LDA run on ordered Hf0.5Zr0.5S1.25Te0.75 in P1, neutral vacant S site (VS) (site 2 of 5), 24-atom simulation cell, with respect to the elemental phases (remark: doubtful: it includes the strain energy of another functional's geometry) finished: formation energy = 3.9 eV
PBEsol run on Y6P2SbAs3 in Cm finished: volume = 24 Å³ per atom
HISS run on NaTaN2 in I-42d, (110) facet, 11.3 Å thick film finished: calculated band gap = 2.4 eV
SG4 run on SnBiSbTe4, atomically thin sheet finished: ionization potential = 4.7 eV
HSEsol run on SrRuGa in P4/nmm, (101) facet, 15.1 Å thick film finished: calculated band gap = 0.0 eV
LAK run on X2-Sc2SiO5 in C2/c, neutral He interstitial defect (He_i), periodic cell with 32 atoms finished: calculated widest gap near the Fermi level = 5.165 eV, calculated gap between filled and empty levels = 5.165 eV
r2SCAN run on Cd2ZnS2Se in P1 finished: calculated widest gap near the Fermi level = 1.360 eV, calculated gap between filled and empty levels = 1.360 eV
SG4 run on SnGe3Pb5C in R3m (remark: doubtful: it includes the strain energy of another functional's geometry) finished: formation energy = 0.5 eV per atom
r2SCAN run on Cu2Al3 in P-3m1, Cd-for-Al substitution (CdAl) (11-fold site), 1-in-18 replacement finished: lattice constant a = 4.121 Å, lattice constant c = 5.003 Å, mean distance from the doped site to its 11 nearest neighbours = 2.782 Å, change in volume per atom = 1.315 %
M08-HX run on CaTi2O5 in P-1 finished: calculated band gap = 7.8 eV
HSE06 run on Rh2Pd7 in P-31m, neutral Rh-on-Pd antisite (RhPd) (next to 6 Pd and 6 Rh), periodic cell with 27 atoms finished: density of states within about 0.4 eV of the Fermi level = 1.219 states/eV per atom
r2SCAN run on K2NaSbCl6 in R3, Ra substituting for K (site 2 of 2), 1 in 8 finished: lattice constant a = 7.602 Å, lattice constant c = 17.70 Å, mean distance from the doped site to its 6 nearest neighbours = 3.307 Å, change in volume per atom = 0.189 %